BaAu₂O₂ (space group #141), neutral vacant O site, 30-atom supercell, elemental reference states; DFT (PBEsol); formation energy: 2.25 eV
VW₂GeSi₅ (space group #107), (110) surface, 6.8-Å-thick slab; DFT (LDA) (remark: doubtful: it includes the strain energy of another functional's geometry); surface energy σ: 2.55 J/m²
ordered Cd₀.₂₅Zn₀.₇₅Se₀.₇₅Te₀.₂₅ (space group #156); PET-OMat-S (machine-learned potential); bulk elastic modulus: 46 GPa
Pd₄AuIn (space group #12); hybrid DFT (HSE06); density of states within about 0.2 eV of the Fermi energy: 0.294 states/eV per atom
GaAl₂N₃ (space group #9), (010) surface, 9.4-Å-thick slab; r2SCAN+rVV10+SOC; EA: 3.17 eV
Si3CSn2 (space group Cm), (010) surface, 7.7 Å film; DFT (LDA); vacuum work function: 4.80 eV
BaCuSF (space group #129), (100) surface, 4.0-Å-thick slab; hybrid DFT (HSE06); EA: 2.28 eV
Pd4Ge (space group Cmmm), neutral Pd-on-Ge antisite, 30-atom cell, Ge-rich; PET-OMat-S (machine-learned potential); formation energy: 3.45 eV